Simulation summary

Q: What does DD-RSH-CAM with spin-orbit coupling give for Ag3KCs2P2 (#166)?
A: The calculated electronic band gap is 2.46 eV.

Q: What does r2SCAN+rVV10 give for TcCdBr6 (#149)?
A: The calculated electronic band gap is 1.56 eV.

Task: estimate the r2SCANh result for Y3Pb4F17 (#148).
Answer: calculated electronic band gap 6.43 eV

Q: What does HSE06 give for Ta2MgS4 (#58)?
A: The calculated electronic band gap is 0.54 eV.

Q: What does r2SCAN give for Pt2LiSe3 (#166)?
A: The calculated electronic band gap is 0.81 eV.

Q: What does PBE give for GaIr2Sc (#225)?
A: The calculated electronic band gap is 0.00 eV.

Task: estimate the HSE06 result for AlNaO2 (#122).
Answer: calculated electronic band gap 5.89 eV

Task: estimate the PBE result for Mo3N2 (#139).
Answer: calculated electronic band gap 0.00 eV

Task: estimate the r2SCAN+U result for NiCuNaF6 (#84).
Answer: calculated electronic band gap 0.79 eV

Q: What does HSE06 give for TlNbS3 (Pnma)?
A: The calculated electronic band gap is 0.88 eV.

Q: What does HSE06 give for Bi2PuNa (#123)?
A: The calculated electronic band gap is 0.00 eV.

Q: What does HSE06 give for PtLaLiAs2 (#129)?
A: The calculated electronic band gap is 0.00 eV.

Q: What does HSE06 give for AgBaSF (#129)?
A: The calculated electronic band gap is 2.50 eV.

Task: estimate the HSE06 result for Sr9P5N12 (#12).
Answer: calculated electronic band gap 1.75 eV

Q: What does HSE06 give for BaLiBr3 (#62)?
A: The calculated electronic band gap is 4.91 eV.

Q: What does HSE06 give for TaBiK2O6 (#65)?
A: The calculated electronic band gap is 0.67 eV.

Task: estimate the HSE06 result for UAgF6 (#132).
Answer: calculated electronic band gap 3.64 eV

Q: What does r2SCAN+rVV10 give for RhLaSb (#62)?
A: The calculated electronic band gap is 0.00 eV.
Experimentally, it has a band gap of 0 eV (a metal, no gap).

Q: What does r2SCAN+rVV10 give for NaRb5C36F6 (#6) (nonmagnetic calculation)?
A: The calculated electronic band gap is 0.05 eV.

Q: What does HSE06 give for LiF (#225)?
A: The calculated electronic band gap is 11.79 eV.
In experiments on it, the band gap is 13.6 eV (direct, at zone centre).

Q: What does r2SCAN give for Nb3Ba2RbO10 (#1)?
A: The calculated electronic band gap is 2.41 eV.

Q: What does r2SCAN give for Sr2TlO3Br (#187)?
A: The calculated electronic band gap is 1.81 eV.

Q: What does HSE06 with spin-orbit coupling give for K2PoO3 (P63)?
A: The calculated electronic band gap is 4.36 eV.

Task: estimate the HSE06 result for Mg(BF4)I (P42/ncm).
Answer: calculated electronic band gap 5.25 eV